First-principles data

AlNbO4 [Imm2], +1% biaxial strain in the (001) plane by PBEsol → energy relative to the unstrained cell 1.130 meV/atom, mean in-plane stress, positive in tension 1.088 GPa
cubic ZnTe, -4.5% uniaxial strain along [110] by Stillinger-Weber (force field) → energy relative to the unstrained cell 11.21 meV/atom, uniaxial stress, positive in tension -3.177 GPa